PBEsol on HSE06 geometries predicts that a nearest-neighbor B_{Ga}–Vac_{Ga} pair in zinc-blende gallium arsenide in F-43m, cubic (charge 0, spin 3/2, about Cs symmetry, nucleus: As with 3 Ga at 2.45 to 2.46 Å, 4.33 Å from the atom with the most spin) (remark: the ground state is unsure; not a gapped ground state in this method; the isotropic part lacks core polarization; in a test radical the isotropic part was over 25% off the all-electron value) has an isotropic ⁷⁵As hyperfine coupling a of 93.5 MHz and an axial ⁷⁵As hyperfine coupling b (A∥ = a + 2b) of 46.3 MHz.